Simulation summary

Compound, Symmetry, Case, Functional, Remark, Result, measured
V2MoS6, P42/mnm, at 5 GPa, r2SCAN, -, a-axis length 5.666 Å; c-axis lattice parameter 9.583 Å; mass density 4.213 g cm⁻³; average nearest-neighbour interatomic distance 2.253 Å; smallest first-neighbour distance of molybdenum 2.348 Å; maximum first-shell bond length around molybdenum 2.456 Å, -
orthorhombic PtCuSn2, Pnnm, -3% isotropic strain within the (001) plane, PBE, -, density of states within about 0.2 eV of the Fermi energy 0.412 states/eV per atom; energy relative to the unstrained structure 20.08 meV atom⁻¹, -
B2 AuZn, -, at 5 gigapascals, LDA, -, density of states within about 0.2 eV of the Fermi energy 0.224 states/eV per atom; mean carrier speed at the Fermi energy 15.44 10⁵ m/s, -
orthorhombic LiGaAsCl, I2_12_12_1, +2% isotropic strain within the (010) plane, PBE, without LO-TO splitting, highest phonon wavenumber at q = 0 (without LO–TO splitting) 315 cm^-1, -
orthorhombic Ni2GeSi, Pmc2_1, -, PET-OMat-S (machine-learned potential), -, volume per atom 12.9 Å^3/atom, -
W3ReS2Se6, Pm, +1% biaxial strain in the (001) plane, PBE+D3(BJ), -, a-axis length 5.662 Å; unit cell dimension b 3.251 Å; c-axis lattice parameter 12.58 Å; mass density 9.147 g cm⁻³; average nearest-neighbour interatomic distance 2.487 Å; smallest first-neighbour distance of sulfur 2.421 Å, -
cubic CaZrO3, Pm-3m, -, r2SCAN, -, CBM effective mass 0.53 m0, -
Sr2NbSnO6, I4/m, -, r2SCAN, -, formation enthalpy -2.75 eV atom⁻¹, -
cubic HfPtSi, F-43m, -, r2SCAN, -, theoretical band gap 1.40 eV, -
monoclinic LiAuI4, P2_1/c, +1% isotropic strain within the (001) plane, LDA, -, orientationally averaged effective hole mass (harmonic average) 0.823 m0, -
hexagonal Ag4NCl, P-6m2, -, rev-vdW-DF2, -, volume per atom 16.8 Å^3/atom, -
hexagonal Mg2Ti3O8, P6_3mc, -0.75% [0001] uniaxial strain, PBEsol, -, a-axis length 5.911 Å; c-axis lattice parameter 9.285 Å; mass density 3.785 g cm⁻³; average nearest-neighbour interatomic distance 1.945 Å; smallest first-neighbour distance of magnesium 1.956 Å; maximum first-shell bond length around magnesium 2.101 Å, -
W3SeO12, Pmmm, -, MACE-MPA-0 (machine-learned potential), -, min. optical phonon freq. at Γ (imag. as negative) -314.6 cm^-1, -
PbPS3, -, sheet, HSE06@PBE, -, theoretical minimum direct band gap 3.156 eV, -
tetragonal MnFeCo3Pd3, P4mm, -0.8% isotropic strain within the (001) plane, PBE, -, "density of states within about 0.2 eV of the Fermi energy 0.957 states/eV per atom; spin polarisation of the electronic states near the Fermi level -62.87 %; maximum local spin moment 3.686 μB; energy relative to the unstrained structure 0.675 meV atom⁻¹; average in-plane normal stress (+ tensile, − compressive) -0.825 GPa", -
hexagonal BaZrTe3, P6_3/mmc, -, PBE, -, min. optical phonon freq. at Γ (imag. as negative) -37.80 cm^-1, -
triclinic Zr2N2O, P1, "-4.5% uniaxial deformation along [001], cell otherwise fixed", PBEsol, doubtful, orientationally averaged effective hole mass (harmonic average) 0.868 m0, -
trigonal AuBiSe2, P3m1, -, PET-OMAD-S (machine-learned potential), without LO-TO splitting, highest phonon wavenumber at q = 0 (without LO–TO splitting) 163 cm^-1, -
monoclinic HfZr2TiO8, Cm, at 4 gigapascals, PBE, -, maximum first-shell bond length around hafnium 2.118 Å; ΔV/V0 -2.203 %, -
wurtzite CdSe, P6_3mc, [11-20]–[1-100] shear strain: +1.5%, LAK, -, theoretical band gap 1.61 eV, "unstrained CdSe (hexagonal, P63mc): band gap = 1.74 eV"
WC-type NbN, P-6m2, -, WC, doubtful: it includes the strain energy of another functional's geometry, total-energy difference E − E_I41md -29.64 meV atom⁻¹, -
6H-SiC, -, -1.6% isotropic strain within the (0001) plane, mBJ, -, CBM effective mass 0.63 m0, "unstrained SiC (6H, P63mc): electron mass = 0.61 m_e"
tetragonal Na2CaOF2, P4/mmm, -, HSE06@PBE, -, theoretical minimum direct band gap 3.793 eV, -
Te2P2O9, Cc, +0.5% uniaxial strain along [100], PBEsol, doubtful, CBM effective mass 2.26 m0, -